Simulation summary

- low-density amorphous structure of InGaZnO4 at 4.75 grams per cubic centimetre, O atom (bonded to 1 In, 1 Ga and 2 Zn; 3.98 Å from the defect) at interstitial H (charge -1; as a hydroxyl; nearest metals Ga at 2.4 Å, Zn at 2.6 Å, In at 2.6 Å, Ga at 3.0 Å and Ga at 3.1 Å): LAK on r2SCAN geometries (remark: such values missed their lab check; a learned potential made the glass; metals trap two of the electrons, and in HSE06 such forms are almost never as stable as charge +1; includes a lasting rearrangement of the glass; the sign means little, as η is near 1) quadrupole coupling C_Q of ¹⁷O -1.63 MHz
- a-InGaZnO (In:Ga:Zn = 4:1:1), O atom (bonded to 2 In and 2 Ga; 3.10 Å from the defect) at interstitial H (charge -1; as a hydroxyl; nearest metals In at 2.4 Å, In at 2.5 Å, In at 2.8 Å, In at 2.9 Å and In at 2.9 Å): r²SCAN (remark: such values missed their lab check; a learned potential made the glass; it may ionize in a larger cell; metals trap two of the electrons, and in HSE06 such forms are almost never as stable as charge +1; includes a lasting rearrangement of the glass) quadrupole coupling C_Q of ¹⁷O -1.70 MHz, field-gradient asymmetry η 0.67